Crystal & Space group & System & Functional & Remark & Result \\
\hline
transformation of H2O plus Si(OH)2(CH2OH)(OSiH3) into Si(OH)3(CH2OH) plus SiH3(OH) under aqueous conditions & - & un-ionized molecules at 1 M in pure water, without explicit solvation & ωB97M-V/SMD//B3LYP-D4 & checked against only a few measurements & ΔG_rxn at 25 °C 6.1 kJ mol⁻¹; reaction energy (electronic, no ZPE or thermal corrections) 20.7 kJ mol⁻¹ \\
monoclinic ZrO2 & P21/c & Sn on Zr's site, charge -1, spin 1/2, about C1 symmetry, nucleus: O with 2 Zr at 2.03 to 2.12 Å and 1 Sn at 2.10 Å, 2.1 Å from the atom with the most spin & HSE06 & this charge is never the stable one & a_iso(¹⁷O) -75.6 MHz; anisotropic part b of the ¹⁷O hyperfine interaction (A∥ = a_iso + 2b) -9.44 MHz; ¹⁷O nuclear quadrupole coupling e²Qq/h -2.86 MHz; η_EFG 0.35; integrated spin magnetization in the atom's Voronoi volume 0.065 electrons; site-projected net spin of s character (PAW sphere) 0.009 electrons \\
gaseous Hf(SiH3)(NMe2)3 & - & name: tris(dimethylamido)(silyl)hafnium & ωB97M-V without VV10//ωB97X-D3(BJ) & not checked against measurements & static isotropic electronic polarizability α_iso 27.2 Å³ \\
RuTi & Pm-3m, No. 221 & lithium diffusion by exchange with a vacancy, substituting for Ru, as a complex with a vacant Ru site & r2SCAN & - & QTAIM (Bader) net atomic charge of Li at the saddle point 0.81 e; local magnetic moment on Li in the transition state 0 Bohr magnetons; saddle-point relaxation volume 2.2 Å³; minimum Li-Ti distance at the transition state 2.63 Å; minimum Li-Ru distance at the transition state 2.99 Å \\